Calculated properties

## Al4CoMn3 in P4/mmm, #123, neutral Al monovacancy (V_Al), site 2h at 0.5 0.5 0.39, Al-rich
r²SCAN results
remark: ends as Co on Al's site beside a vacancy of Co
ΔE_f without atomic relaxation: 3.19 eV
change in total magnetic moment: 4.9 μB